First-principles data

rhombohedral Ca3GePt8 in R3m
functional: r2SCAN
interband ε2 (0.5 eV): 75
interband ε2 (0.75 eV): 44
interband ε2 (1 eV): 30
interband ε2 (1.25 eV): 23
interband ε2 (1.5 eV): 21
interband ε2 (2 eV): 24